Computed values

When the C-for-Si substitution in the near-interface region of the SiO2/4H-SiC(1-100) stack (site coordinated to 4 C in the 4H-SiC layer, at a distance of 2.0 Å from interface 1) is calculated with HISS (remark: one site in one model; shallow levels aren't counted), the equilibrium charge state for E_F = E_VBM of 4H-SiC is 1 e and the q at E_F = E_CBM (4H-SiC) is -1 e.